| formula | symmetry | system | theory | magnetic-ion character at the poorer band edge in DMFT, set to 0 if gapless or if a wide band determines the gap [%] |
|---|---|---|---|---|
| monoclinic VSI | P2_1/m, No. 11 | double counting: following, kelvin: 600 | PBEsol+DMFT at 600 K | 0.0 |